Within hybrid DFT (HSE06), ordered W0.5Mo0.5 [Amm2, No. 38] is found to have a density of states within about 0.4 eV of the Fermi energy of 0.423 states/eV per atom.

Within DFT (r2SCAN), a neutral missing silver atom in Sr3Ag2Ga7 [C2/m, No. 12] (supercell size: 36 atoms) is found to have an average outward displacement of the defect's nearest neighbors of -0.096 Å and a largest displacement of a host atom of 0.156 Å.

Li2PbS2Se [Cmc2_1, No. 36] was studied in PET-OMAD-S (machine-learned potential), where its E_f equals -0.7 eV per atom.

Within DFT (r2SCAN), a neutral missing hafnium atom in Ti5Hf2C2N5 [C2/m, No. 12] (supercell size: 42 atoms) is found to have an average outward displacement of the defect's nearest neighbors of 0.066 Å and a largest displacement of a host atom of 0.146 Å.

Within r²SCAN+rVV10+SOC, an AuAg(001) slab [Pmma, No. 51] (5.0 Å thick film) is found to have a density of states within about 0.2 eV of the Fermi energy of 0.244 states/eV per atom.

a Ti3In3Al2(10-10) slab [P-62m, No. 189] (19.2 Å thick film) was studied in DFT (PBEsol), where its calculated band-gap energy equals 0.0 eV.

Ir15SbSi20 [Cm, No. 8] was studied in SCAN+rVV10, where its density of states within about 0.4 eV of the Fermi energy equals 0.191 states/eV per atom.

a HfZrAsP(11-20) slab [P-3m1, No. 164] (9.2 Å thick film) was studied in vdW-DF3-opt2 (remark: doubtful: it includes the strain energy of another functional's geometry), where its surface energy per unit area equals 1.9 J m-2.

Within DFT (PBEsol), CsRbNa2Cu2P2 [Pm] is found to have a polycrystalline shear wave velocity of 1.722 km/s and a Debye characteristic temperature from elastic data of 191.4 K.

Within HISS, a MnCu3Al4(110) slab [P4/mmm, No. 123] (8.2 Å thick film) is found to have a total magnetic moment per atom of 0.4 μ_B/atom.

A (100) film of TbIr2Ge2 (thickness ≈ 8 Å) was studied in DFT (PBEsol), where its density of states within about 0.2 eV of the Fermi energy equals 1.747 states/eV per atom, its spin polarization ratio near the Fermi energy equals -75.11 % and its largest atomic spin magnetic moment equals 5.844 Bohr magnetons.

an ordered Mg0.5Zn0.5Sc(110) slab [P4mm, No. 99] (8.9 Å thick film) was studied in HSEsol, where its density of states within about 0.2 eV of the Fermi energy equals 0.629 states/eV per atom.

Hf2Zr3TiFeSe2 [Cm, No. 8] was studied in DFT (r2SCAN), where its density of states within about 0.4 eV of the Fermi energy equals 0.694 states/eV per atom and its mixing energy relative to Hf3Zr3FeSe2 and Zr3Ti3FeSe2 in the P31m structure equals 22.67 meV per atom.

Within DFT (LDA), the (001) surface of YSc2Te4 [C2/m] (12.8 Å film) is found to have a WF of 4.9 eV.

an Y3Sc2InN6(010) slab [Cmmm, No. 65] (21.3 Å thick film) was studied in HSEsol, where its calculated smallest valence-to-conduction band gap at the same k-point equals 1.298 eV.

IrRh5Al8 [P2/m] was studied in PET-MAD-S 1.6 (machine-learned potential), where its arithmetic mean of the Voigt and Reuss shear moduli equals 71.07 GPa, its Hill Young's modulus EH equals 185.6 GPa, its ω_max(Γ) of the simulation cell equals 386.4 cm^-1, its mixing energy relative to Ir3Al4 and Rh3Al4 in the R-3m structure equals 7.757 meV per atom, its Voigt-Reuss-Hill Poisson ratio ν_VRH equals 0.306 and its vL (polycrystal) equals 5.838 km/s.